DFT-PBEsol predicts that CuMgRbTe2 (I-4m2) (+1% uniaxial strain along [110]) has an electron effective mass of 0.16 m₀. DFT-PBEsol gives CsN2V (Fd-3m) an electron effective mass of 0.21 m₀.